Simulation summary

Calculations on a sheet of MnTe2 [P-3m1] (3 layers) with HSE06 yield a magnetization M of 1.02 μB/atom.
With r²SCAN, we obtain for a neutral Co antisite on the Nb site in Nb-Co compound Nb3Co [Pm-3n, #223] (32-atom cell, Nb-rich) a formation energy of 0.94 eV.
With r²SCAN, we obtain for neutral interstitial Ba in Ba8Bi5Se (barium bismuth selenide) [I-4, #82] (28-atom cell) a maximum atomic displacement in the host lattice of 0.453 Å.
Calculations on a substitutional Zr impurity at the Sc site in ScO2 (scandium oxide) [C2/m, #12] (1 in 8) with mBEEF yield a net spin magnetic moment per cell of 1 Bohr magnetons and a maximum site-projected spin moment of 0.242 Bohr magnetons.
With PET-OMat-S (machine-learned potential), we obtain for the Mn-Co-Pt-Ni compound Mn3Co2Pt3Ni4 [P4mm, #99] a formation enthalpy of -0.14 eV/atom.
Calculations on a neutral Hf vacancy (14-fold site) in Hf2Zr2O [P4/mmm] (40-atom cell) with HSE06 yield a D(E) averaged from about 0.4 eV below to about 0.4 eV above E_F of 0.625 states/eV per atom.
With r²SCAN, we obtain for a substitutional Ti impurity at the Hf site (site 2 of 2) in Hf2TaSnS8 (hafnium tantalum tin sulfide) [P3m1, #156] (1 in 8) a D(E) averaged from about 0.4 eV below to about 0.4 eV above E_F of 0.208 states/eV per atom.
With r²SCAN, we obtain for the (11-20) ordered Zr0.5Ti0.5C surface [R-3m, #166] (6.4 Å film) a D(E) averaged from about 0.2 eV below to about 0.2 eV above E_F of 0.169 states/eV per atom.
With LDA, we obtain for the (10-10) surface plane of Mg-Rh-In compound MgRh3In2 [P-3m1, #164] (11.6 Å film) (remark: doubtful: it includes the strain energy of another functional's geometry) a surface energy of 2.21 J/m².
With PBEsol, we obtain for a (001) film of Cu3Sn (about 10 Å thick, with Ti for the outermost Sn) a computed band-gap energy of 0.00 eV.
Calculations on InGaAl2N4 (indium gallium aluminum nitride) [I-4, #82] with PBEsol yield a computed largest eigenvalue gap in the neighborhood of the Fermi level of 2.050 eV and a computed HOMO-LUMO energy gap ΔE_HL of 2.050 eV.
Calculations on TlO3Cl [R3m, #160] with BEEF-vdW (remark: doubtful: it relaxed to a cell whose proportions differ from the given one's by over 8%) yield an atomic volume of 20.1 Å^3/atom.
Calculations on neutral interstitial F in GdSF [P4/nmm, #129] (24-atom cell) with HSE06 (remark: doubtful) yield a net spin magnetic moment per cell of 55.5 Bohr magnetons and a maximum site-projected spin moment of 6.856 Bohr magnetons.
Calculations on Hf2NbVN4 (hafnium niobium vanadium nitride) [Cm, #8] with SevenNet-l3i5 (machine-learned potential) yield a bulk elastic modulus of 248 GPa.
Calculations on a substitutional P impurity at the S site in a sheet of NbS2H (1 in 18) with HSE06 (remark: doubtful) yield a CBM depth below vacuum of 6.13 eV.
With r2SCAN+SOC, we obtain for the (110) surface of BeGeN2 [I-42d] (7.4 Å film) (remark: doubtful: it includes the strain energy of another functional's geometry) a surface energy of 2.34 J/m².